At the HSE06 ΔSCF on r2SCAN+rVV10 geometries level, a surface Hf atom (bonded to 4 O and 2 F, and to N of the adsorbate; 0.9 Å below the adsorbate-free surface's top heavy atom) beside reacted trisilylamine (split into H6NSi2 (on Hf) and SiH3 (on O)) on monoclinic HfO2(001) after fluorination, with 7.6 F atoms/nm² in bridge sites (coverage 0.95 per nm²) (remark: its lab check passed, but had no case like this; one of several forms of this termination; the surface is metastable, as it has a lower form; its calibration, in a metal, may not carry over; other products may be lower; less sure for a transition metal in a compound) shows a core-level Hf 4f7/2 binding energy (from the vacuum level of the adsorbate-free surface, calibrated to one measured line) of 22.88 eV.